Simulation summary

When TiS2 [No. 194] is calculated with r2SCAN+rVV10, the energy offset between the first and second valence bands is 0.00 eV.
When SrAgZn [No. 62] is calculated with r²SCAN, the average Bader volume of Sr is 20.5 Å^3, the average Bader volume of Ag is 29.5 Å^3 and the average Bader volume of Zn is 23.4 Å^3.
When Ba2CuGa7 [No. 99] is calculated with r²SCAN, the interband ε_2 at 3 eV is 15 and the interband ε_2 at 5 eV is 6.3.
When HfTaGa6 [No. 123] is calculated with r²SCAN, the occupation n_4p per Ga atom is 2.0 and the occupied Ga 4p band centre relative to E_F is -4.27 eV.
We ran r2SCAN+rVV10 on Y4Sb3S [No. 65] and found that its 11 component of the elastic stiffness tensor in Voigt notation is 129 GPa, its 12 component of the elastic stiffness tensor in Voigt notation is 20.3 GPa, its 13 component of the elastic stiffness tensor in Voigt notation is 63.5 GPa, its 22 component of the elastic stiffness tensor in Voigt notation is 172 GPa, its 23 component of the elastic stiffness tensor in Voigt notation is 22.7 GPa and its 33 component of the elastic stiffness tensor in Voigt notation is 126 GPa.
When SbF5 [No. 15] is calculated with r2SCAN+rVV10, the 44 component of the elastic stiffness tensor in Voigt notation is 3.7 GPa, the 55 component of the elastic stiffness tensor in Voigt notation is 25.0 GPa, the 66 component of the elastic stiffness tensor in Voigt notation is 9.4 GPa, the 15 component of the elastic stiffness tensor in Voigt notation is 4.3 GPa, the 25 component of the elastic stiffness tensor in Voigt notation is -1.7 GPa and the 35 component of the elastic stiffness tensor in Voigt notation is 22.3 GPa.
We ran r2SCAN+rVV10 on Mg5Te4S [P3m1] and found that its convex hull distance ΔE_hull is 50 meV atom⁻¹, its cohesive energy (E_coh) is 3.33 eV atom⁻¹, its density is 3.55 g cm⁻³ and its formation enthalpy with spin-orbit coupling is -1.106 eV atom⁻¹.
We ran r2SCAN+rVV10 on PaS3 [No. 11] and found that its convex hull distance ΔE_hull is 0.0 meV atom⁻¹, its cohesive energy (E_coh) is 5.58 eV atom⁻¹, its density is 5.95 g cm⁻³ and its formation enthalpy with spin-orbit coupling is -1.570 eV atom⁻¹.
When TiV2Au [P42/mmc] is calculated with r²SCAN, the ΔE_f is -0.2 eV atom⁻¹.
We ran r²SCAN on tin-119 Mössbauer spectra of YCu9Sn2 [No. 127] and found that its δ_IS (Sn, rel. to CaSnO3 or SnO2) is 1.51 mm/s, its Sn quadrupole splitting is 0.66 mm/s, its V_zz(Sn) is -7.72 ×10²¹ V/m² and its asymmetry parameter η of the Sn EFG tensor is 0.44.
When CuSn2TeS3 [No. 166] is calculated with r2SCAN+rVV10, the ΔE_f is -0.4 eV atom⁻¹.
When YRu3B2 [No. 191] is calculated with r²SCAN, the modulus of rigidity (G) is 111 GPa, the E-modulus is 289 GPa, the Poisson coefficient is 0.30, the density is 8.76 g cm⁻³, the bulk modulus is 236 GPa and the universal anisotropy index A^U is 0.12.
We ran HSE on C18H15BrO3 [No. 4] and found that its computed minimum direct band gap is 3.76 eV and its computed energy gap including spin-orbit interaction is 3.75 eV.
When UW3O11 [Pmma] is calculated with r2SCAN+U, the occupation n_2p per O atom is 4.8 and the occupied O 2p band centre relative to E_F is -4.95 eV.
When K3CeF7 [No. 8] is calculated with r²SCAN, the average Bader volume of K is 19.5 Å^3, the average Bader volume of Ce is 15.4 Å^3 and the average Bader volume of F is 17.0 Å^3.
We ran r2SCAN+rVV10 on La3CoBi [No. 62] and found that its V/N is 30 Å^3/atom.